DFT results

When Si4GeC3 (P-43m) is calculated with PET-OMat-S (machine-learned potential), the bulk modulus is 155 GPa.
We ran MACE-MPA-0 (machine-learned potential) on Ga4ScAlN6 (Cm) and found that its bulk modulus is 156 GPa.
We ran SevenNet-l3i5 (machine-learned potential) on Cd5ZnSSe5 (Cm) and found that its bulk modulus is 48 GPa.
When indium monoantimonide is calculated with GGA-PBEsol, the bulk modulus is 43 GPa. Experiment gives it a bulk modulus of 46.9 GPa (298 K, from single-crystal elastic constants).